First-principles data

Compound, Symmetry, Case, Functional, Result
RaAg2SiSe4, I222, "(100) surface, 10.3 Å film", r2SCAN meta-GGA, mean distance to the nearest neighbour 2.537 Å; distance between the film's outermost nuclei 9.723 Å; shortest distance between two atoms 2.277 Å
Ni2PtCo3(11-20) slab, #156, 7.7 Å thick, r2SCAN meta-GGA, mean distance to the nearest neighbour 2.376 Å; distance between the film's outermost nuclei 6.933 Å; shortest distance between two atoms 2.289 Å
AlGeO3(11-20) slab, #162, 4.8 Å thick, r2SCAN meta-GGA, mean distance to the nearest neighbour 1.732 Å; distance between the film's outermost nuclei 4.269 Å; shortest distance between two atoms 1.703 Å
Sc5CN4(100) slab, #87, 10.7 Å thick, r2SCAN meta-GGA, mean distance to the nearest neighbour 2.162 Å; distance between the film's outermost nuclei 9.863 Å; shortest distance between two atoms 2.052 Å
IrNb8(010) slab, #69, 9.7 Å thick, r2SCAN meta-GGA, mean distance to the nearest neighbour 2.678 Å; distance between the film's outermost nuclei 8.296 Å; shortest distance between two atoms 2.525 Å
Al2Pt3Nb(101) slab, #123, 10.9 Å thick, r2SCAN meta-GGA, mean distance to the nearest neighbour 2.582 Å; distance between the film's outermost nuclei 10.47 Å; shortest distance between two atoms 2.499 Å
Zr3RhN, -, "(110) film, about 9 Å thick (on the ordered crystal's own axes), with Sn for the outermost Zr", GGA-PBEsol, mean distance to the nearest neighbour 2.314 Å; height between the outermost atoms 8.398 Å; distance from a replaced site to the nearest atom of the rest of the film 2.368 Å
In2Au3Pd4(001) slab, #12, 8.3 Å thick, r2SCAN meta-GGA, mean distance to the nearest neighbour 2.768 Å; distance between the film's outermost nuclei 7.187 Å; shortest distance between two atoms 2.759 Å
ZnNi2Mo(110) slab, #123, 7.4 Å thick, r2SCAN meta-GGA, mean distance to the nearest neighbour 2.470 Å; distance between the film's outermost nuclei 5.847 Å; shortest distance between two atoms 2.411 Å
Sr2Ag2Ge, -, "(010) film, about 12 Å thick (on the ordered crystal's own axes), with Au for the outermost Ag", GGA-PBEsol, mean distance to the nearest neighbour 2.863 Å; height between the outermost atoms 10.66 Å; distance from a replaced site to the nearest atom of the rest of the film 2.605 Å
BaMgS2, Pnma, "(100) surface, 14.3 Å film", HSE06 hybrid DFT, mean distance to the nearest neighbour 2.580 Å; distance between the film's outermost nuclei 15.62 Å; shortest distance between two atoms 2.318 Å
Sn3Au3Sr(010) slab, #59, 11.2 Å thick, r2SCAN meta-GGA, mean distance to the nearest neighbour 2.833 Å; distance between the film's outermost nuclei 10.65 Å; shortest distance between two atoms 2.675 Å
Al3AuRh2Zr3(10-10) slab, #189, 18.8 Å thick, r2SCAN meta-GGA, mean distance to the nearest neighbour 2.668 Å; distance between the film's outermost nuclei 17.31 Å; shortest distance between two atoms 2.580 Å
In2ZnGeN4(100) slab, #121, 11.9 Å thick, r2SCAN meta-GGA, mean distance to the nearest neighbour 1.940 Å; distance between the film's outermost nuclei 11.49 Å; shortest distance between two atoms 1.827 Å
zircon VGdO4(100) slab, -, 3.6 Å thick, GGA-PBEsol, mean distance to the nearest neighbour 1.804 Å; distance between the film's outermost nuclei 2.517 Å; shortest distance between two atoms 1.691 Å
CdZn3S4, Cm, "(010) surface, 7.7 Å film", HSE06 hybrid DFT, mean distance to the nearest neighbour 2.312 Å; distance between the film's outermost nuclei 6.410 Å; shortest distance between two atoms 2.254 Å
TeSe5, C2, "(100) surface, 21.1 Å film", GGA-PBEsol, mean distance to the nearest neighbour 2.460 Å; distance between the film's outermost nuclei 19.58 Å; shortest distance between two atoms 2.325 Å
Co2Rh3Ru3(11-20) slab, #166, 6.6 Å thick, GGA-PBEsol, mean distance to the nearest neighbour 2.484 Å; distance between the film's outermost nuclei 5.136 Å; shortest distance between two atoms 2.353 Å
TiLaO3(001) slab, #12, 17.5 Å thick, r2SCAN meta-GGA, mean distance to the nearest neighbour 1.993 Å; distance between the film's outermost nuclei 15.62 Å; shortest distance between two atoms 1.773 Å
half-Heusler SnAuEr(110) slab, #216, 4.7 Å thick, GGA-PBEsol, mean distance to the nearest neighbour 2.800 Å; distance between the film's outermost nuclei 2.507 Å; shortest distance between two atoms 2.790 Å
Fe5PtPd4, P4/mmm, "(101) surface, 10.6 Å film", r2SCAN meta-GGA, mean distance to the nearest neighbour 2.553 Å; distance between the film's outermost nuclei 10.12 Å; shortest distance between two atoms 2.409 Å
HgCsBrI2(010) slab, #11, 13.4 Å thick, r2SCAN meta-GGA, mean distance to the nearest neighbour 2.881 Å; distance between the film's outermost nuclei 10.72 Å; shortest distance between two atoms 2.578 Å
Cr2V3(001) slab, #139, 21.8 Å thick, r2SCAN meta-GGA, mean distance to the nearest neighbour 2.470 Å; distance between the film's outermost nuclei 20.05 Å; shortest distance between two atoms 2.407 Å
NiIrMo2Ge2(001) slab, #115, 18.9 Å thick, r2SCAN meta-GGA, mean distance to the nearest neighbour 2.537 Å; distance between the film's outermost nuclei 16.58 Å; shortest distance between two atoms 2.490 Å
WTi2B2, -, "film, in (100) orientation,, thickness t ≈ 9 Å (ordered-cell indices), Sc substitution at the outermost Ti sites", GGA-PBEsol, mean distance to the nearest neighbour 2.080 Å; height between the outermost atoms 8.380 Å; distance from a replaced site to the nearest atom of the rest of the film 2.388 Å
BaGaSnSb3, P21/m, "(010) surface, 9.0 Å film", GGA-PBEsol, mean distance to the nearest neighbour 2.874 Å; distance between the film's outermost nuclei 7.958 Å; shortest distance between two atoms 2.682 Å
Bi2Zn2Ba(10-11) slab, #164, 10.8 Å thick, r2SCAN meta-GGA, mean distance to the nearest neighbour 2.880 Å; distance between the film's outermost nuclei 7.718 Å; shortest distance between two atoms 2.646 Å
SnWS2Te2, #8, "2D slab, 3-layer", r²SCAN+rVV10, mean distance to the nearest neighbour 2.549 Å; height between the outermost atoms 16.36 Å; mean spacing of the layers 6.445 Å
VNi2Zn, P4/mmm, "(110) surface, 3.6 Å film", r2SCAN meta-GGA, mean distance to the nearest neighbour 2.431 Å; distance between the film's outermost nuclei 2.057 Å; shortest distance between two atoms 2.399 Å
PdRh8(110) slab, #139, 11.4 Å thick, r2SCAN meta-GGA, mean distance to the nearest neighbour 2.638 Å; distance between the film's outermost nuclei 9.396 Å; shortest distance between two atoms 2.617 Å
Zn2Ni6Ge(10-10) slab, #189, 5.9 Å thick, r2SCAN meta-GGA, mean distance to the nearest neighbour 2.389 Å; distance between the film's outermost nuclei 4.057 Å; shortest distance between two atoms 2.348 Å
NiHf3Ge2(100) slab, #62, 5.3 Å thick, r2SCAN meta-GGA, mean distance to the nearest neighbour 2.529 Å; distance between the film's outermost nuclei 5.334 Å; shortest distance between two atoms 2.387 Å